When monoclinic Ag$_3$Zn$_6$Al (P2$_1$/m) is calculated with DFT-r2SCAN, the volume is 15.1 Å³/atom.

When BaAg2GeSeS3 (Cm) is calculated with r²SCAN+rVV10, the volume is 24.0 Å³/atom.

We ran DFT-r2SCAN on Cu2MnSnTe2S2 (C2) and found that its volume is 24.5 Å³/atom.

We ran DFT-r2SCAN on trigonal ScZrZn$_2$Ga$_2$ (P-3m1) and found that its volume is 17.1 Å³/atom.

We ran DFT-r2SCAN on cubic Cu$_7$Ga (Fm-3m) and found that its volume is 11.8 Å³/atom.

When cubic Na$_6$BaBr$_8$ (Fm-3m) is calculated with r²SCAN+rVV10, the volume is 28.7 Å³/atom.

When orthorhombic ordered Rb$_{0.5}$Li$_{0.5}$PuS$_2$ (Cmcm) is calculated with DFT-r2SCAN, the volume is 25.4 Å³/atom.

We ran r²SCAN+rVV10 on In2NbBr4Cl2 (C2/m) and found that its volume is 29.1 Å³/atom.

When monoclinic Pd$_2$Zn$_3$Al$_2$ (C2/m) is calculated with DFT-r2SCAN, the volume is 14.1 Å³/atom.

When tetragonal Sr$_3$MgZn$_2$ (P4/mmm) is calculated with DFT-r2SCAN, the volume is 31.7 Å³/atom.

We ran r²SCAN+rVV10 on monoclinic VBr$_4$F$_6$ (P2$_1$/c) and found that its volume is 18.8 Å³/atom.

When Y2CuAl (Fm-3m) is calculated with DFT-r2SCAN, the volume is 22.7 Å³/atom.